Calculated properties

## Zr11VO24 (P1)
r²SCAN+U results
mean atomic volume: 11.7 Å³/atom